DFT (r2SCAN) gives an added K atom in a-Ta$_3$N$_5$ (q = +1, cell-to-cell mean) (remark: a learned potential made the glass) a q$_{Bader}$(K) at the starting point of migration of 0.80 e, a M$_{tot}$ at the migration IS of 0.0 μB, a NN distance of K (initial state, IS, of the migration path) of 2.50 Å and an E$_{strain}$ of the glass (initial state of migration) of 0.17 eV.